First-principles data

With transition-state theory on optB88-vdW//r2SCAN+rVV10, we obtain for the reaction CCTBA → Co2(CO)5(C6H10)* + CO (CCTBA = dicobalt hexacarbonyl tert-butylacetylene) on amorphous SiO2 with 4.1 OH per nm² (1.45 nm² cell, gas at 10 Pa) (remark: not checked against measurements; one patch of a glass that a learned potential made; the slab has a lower form) a −k_B d ln k_des/d(1/T) of the gaseous product at 250 °C of 0.25 eV and a log10 of the rate coefficient for desorption of the gaseous product in s⁻¹ at 250 °C of 11.6.